Computed values

SevenNet-l3i5 (machine-learned potential) run on tetragonal In2GaAl2N5 [I-4m2, No. 119] (remark: without LO-TO splitting) finished: highest zone-center phonon = 704 cm-1
PBEsol run on LiK2BiCl6 [R3] (remark: without LO-TO splitting) finished: highest zone-center phonon = 263 cm-1
optB88-vdW run on trigonal HfSn2Te6 [P-3m1, No. 164] (remark: without LO-TO splitting) finished: highest zone-center phonon = 161 cm-1
r2SCAN run on cubic SrAg5 [F-43m, No. 216], at 1 GPa (remark: without LO-TO splitting) finished: highest zone-center phonon = 220 cm-1
PBEsol run on orthorhombic CaLaNi2Si4 [Amm2, No. 38], +3% biaxial strain in the (100) plane (remark: without LO-TO splitting) finished: highest zone-center phonon = 383 cm-1
rVV10 run on monoclinic Mn2F3I [Cm, No. 8] (remark: not the ground state; without LO-TO splitting) finished: highest zone-center phonon = 457 cm-1
r2SCAN run on trigonal SrMoF6 [P312, No. 149] (remark: without LO-TO splitting) finished: highest zone-center phonon = 615 cm-1
PET-MAD-S 1.6 (machine-learned potential) run on tetragonal Ra2SeF2 [I4/mmm, No. 139] (remark: without LO-TO splitting) finished: highest zone-center phonon = 220 cm-1